Task: estimate the HSE06 on r²SCAN+rVV10 geometries result for a freestanding rutile-type SnO2 (P42/mnm) nanosheet with (101) faces and a thickness of 3 cation layers (no adsorbates) (remark: this method missed its lab check; the k-mesh can miss a band edge).
Answer: bulk-referenced ionization potential (average of the two surfaces) 8.75 eV